BeSe (P42/mnm)
functional: WC
formation energy from the elements: -0.8 eV per atom

Al3NP2 (P3m1, No. 156), -3% biaxial strain in the (0001) plane
functional: B3PW91
calculated E_g^dir: 1.093 eV

CuMo2Ru (P4mm, No. 99)
functional: PBEsol
remark: without LO-TO splitting
top zone-centre optical mode: 231 cm-1

AlGaNP (P3m1, No. 156), -2.25% uniaxial strain along [11-20], other dimensions held
functional: SevenNet-l3i5 (machine-learned potential)
lowest optical phonon frequency at Γ (imaginary shown as negative): 59.14 cm-1

FePt2In (P4/mmm)
functional: RPA@PBEsol
remark: not the ground state; doubtful: it includes the strain energy of another functional's geometry
formation energy from the elements: -0.4 eV per atom

AlInS2 (I4/mcm, No. 140)
functional: PBEsol
remark: without LO-TO splitting
top zone-centre optical mode: 507 cm-1

CdS3Si (R-3, No. 148), on the lattice of ZnSiS3
functional: r2SCAN+D3(BJ)
lowest optical phonon frequency at Γ (imaginary shown as negative): 67.21 cm-1

AsClO (P4/nmm, No. 129)
functional: BLYP+D3
V/N: 17 Å³ per atom

CrCuTe4 (P2/m), on the lattice of CrAuTe4
functional: PBEsol
magnetization M: 0.4 μB/atom

AgCuSn (Cc), on the lattice of AgCuAl
functional: PBEsol
λ_e-ph: 0.252
conduction-electron mean free path at room temperature: 16.77 nm

O3S (P21/c, No. 14), +1.5% biaxial strain in the (001) plane
functional: r2SCAN+D3(BJ)
remark: without LO-TO splitting
top zone-centre optical mode: 1526 cm-1

F3Li3MoO3 (R3, No. 146)
functional: r2SCAN
formation energy from the elements: -2.7 eV per atom